DFT results

r2SCAN predicts that Ca2ScTaO6 (calcium scandium tantalum oxide) (P4/mmm) has an energy of formation of -3.36 eV/atom.
LDA predicts that C7H6ClNO2 (P-1) has a hole mass (harmonic mean over directions) of 2.872 m_e.
MS1 predicts that Hf4Si2CN (P-3m1) has an energy of formation of -0.92 eV/atom.
HISS gives 36H-SiC (biaxial ε∥ = -0.5%, (0001) plane) a computed smallest direct gap of 4.554 eV. In experiments on unstrained SiC (3C, F-43m), the smallest direct gap is 6.0 eV (298 K).
LDA gives LaCoGe (lanthanum cobalt germanide) (P4/nmm) (biaxial ε∥ = -1.5%, (001) plane) a net moment of 0.11 μB/atom.
r2SCAN predicts that MgPbSnTe3 (P3m1) has an energy of formation of -0.56 eV/atom.
r2SCAN+D3(BJ) predicts that SnH7N3O3 (P2_1/c) has an energy of formation of -0.19 eV/atom.
PET-OMAD-S (machine-learned potential) predicts that YBi2S4Cl (C2/m) has a volume of 23.5 Å³/atom.